First-principles data

formula & space group & system & theory & remark & formation energy [eV] \\
\hline
CdZn5S3Se3 & R3 & neutral S vacancy (site 1 of 3), 24-atom cell, from the pure elements & PBEsol & - & 3.68 \\
V$_{13}$Cr$_3$ & Amm2, #38 & neutral vanadium-site vacancy (site 5 of 7), Cr-rich case, periodic cell with 32 atoms & PBEsol & - & 2.96 \\
Zn5S2SeTe2 & I-4m2 & neutral S vacancy, 30-atom cell, from the pure elements & PBEsol & - & 3.38 \\
PtSeTe & C2/m, #12 & neutral interstitial H atom, 36-atom host supercell, chemical potentials taken from the elemental phases & HSE06 & doubtful: it includes the strain energy of another functional's geometry & 0.67 \\
Mg$_3$Ni$_2$In$_2$ & R$\bar{3}$m, #166 & neutral antisite Ni on the Mg sublattice (14-fold site), 28-atom host supercell, chemical potentials taken from the elemental phases & vdW-DF-C09 & doubtful: it includes the strain energy of another functional's geometry & 0.40 \\
TiGaF$_5$ & C2/c, #15 & neutral antisite Ga on the Ti sublattice, 28-atom host supercell, chemical potentials taken from the elemental phases & r²SCAN & doubtful: it includes the strain energy of another functional's geometry & 4.03 \\
Ba$_2$Zr$_6$O$_{13}$ & C2/m, #12 & neutral Ba-site vacancy, 42-atom host supercell, chemical potentials taken from the elemental phases & HSE06 & doubtful: it includes the strain energy of another functional's geometry & 0.57 \\
Nb$_3$Ni & Pm$\bar{3}$n, #223 & neutral Ni-site vacancy, Ni-rich case, periodic cell with 32 atoms & PBEsol & - & 3.38 \\